Crystal & Space group & Method & Shear modulus (Hill average) [GPa] & Young's modulus (Hill average) [GPa] & Elastic constant C11 [GPa] & Elastic constant C12 [GPa] & Elastic constant C13 [GPa] & Elastic constant C33 [GPa] \\
\hline
SbScSe & #139 & SOGGA11 & 32.50 & 85.20 & 132.0 & 87.76 & 25.64 & 140.8 \\